DFT results

1. Heusler ScAg2In: PBE formation energy -0.32 eV/atom
2. BaLu2Rh6 in P-3m1: PBE formation energy -0.53 eV/atom
3. CuIrO2 in R-3m: r2SCAN formation energy -0.56 eV/atom
4. GaZrS in P4/nmm: r²SCAN+rVV10 density 6.02 g/cm³, cohesive energy 5.30 eV/atom, states at Fermi level 0.397 per eV per atom
5. YCuPb in P63mc: r2SCAN volume 22.4 Å³/atom
6. Al3WN5 in No. 1: r2SCAN calculated least direct gap 2.64 eV
7. GeS in No. 14: r²SCAN+D4 density 4.03 g/cm³, energy above competing phases 30 meV/atom; vs measured: GeS (amorphous): density = 3.31 g/cm³
8. ErIr3B2 in No. 191: r2SCAN formation energy -0.77 eV/atom